{"compound": "gaseous Ta(SH)⁻", "system": "quartet, anion of: (sulfanyl)tantalum", "method": "PBE0-D3(BJ)//ωB97X-D3(BJ)", "remark": "the doublet is spin-contaminated, so the true gap may differ much", "electronic energy of the doublet relative to the quartet [eV]": 0.51}
{"compound": "gaseous WOF", "system": "name: fluorooxotungsten", "method": "r²SCAN-D4//ωB97X-D3(BJ)", "remark": "the doublet is spin-contaminated, so the true gap may differ much", "electronic energy of the doublet relative to the quartet [eV]": 0.33}